DFT results

LaPt2ZnAg [#22] / AM05 / calculated bandgap: 0.00 eV
Rb2LiTlCl6 [#225], on the lattice of Cs2LiTlCl6 / TASK / calculated bandgap: 2.63 eV
Rb3NbSeTe3 [#160], -1.2% biaxial strain in the (0001) plane / DFT-PBEsol / calculated bandgap: 1.15 eV
YZnPO [#166] / r2SCAN+D3(BJ) / calculated bandgap: 1.58 eV
KCd2AlSe4 [I-4], at 2 GPa / GW (G0W0 from r2SCAN) / calculated bandgap: 2.38 eV
Rb2NaScCl6 [Fm-3m] / DFT-HSE06 / calculated bandgap: 5.58 eV
Sr4GeS5 [#79], at 2 GPa / DFT-HSE06 / calculated bandgap: 3.02 eV
HfTa2C3 [#71] / WC / calculated bandgap: 0.00 eV
CsKCd2As2 [C2/m] / DFT-r2SCAN / calculated bandgap: 0.20 eV
Mg3BeSe2Te2 [#160] / DFT-HSE06 / calculated bandgap: 2.51 eV
In5B2AsSb6 [#160] / DFT-HSE06 / calculated bandgap: 0.00 eV
Pb3Sn3S4Se2 [#156] / B3PW91 / calculated bandgap: 0.87 eV
PdNi2Sn4 [R-3m], at 12 GPa / HSE12 / calculated bandgap: 0.00 eV
TiTaZrAl5 [#123] / DFT-HSE06 / calculated bandgap: 0.00 eV
SrCdS2O8 [P-3m1] / DFT-PBEsol / calculated bandgap: 4.12 eV
chalcopyrite cadmium germanium phosphide [#122] / DFT (LDA) / calculated bandgap: 0.92 eV [experimental value: band gap 1.8 eV (chalcopyrite, 298 K)]
InSiTe3 [#162] / DD-RSH-CAM / calculated bandgap: 1.02 eV
ScAuGe [#216] / evGW0@r2SCAN / calculated bandgap: 0.41 eV
VSiSb [#129] / DFT (LDA) / calculated bandgap: 0.00 eV
WNb4 [#2] / optB88-vdW / calculated bandgap: 0.00 eV
stannite Cu2HgSiTe4 [I-42m], +1.6% uniaxial strain along [100] / DFT-HSE06 / calculated bandgap: 0.77 eV
SnTeSe4 [#12] / sX-LDA / calculated bandgap: 0.46 eV
LiHg2BSe4 [#82] / DFT-HSE06 / calculated bandgap: 1.64 eV
InGaAsSb [#99], +1.5% biaxial strain in the (001) plane, other dimensions held / DFT-HSE06 / calculated bandgap: 0.00 eV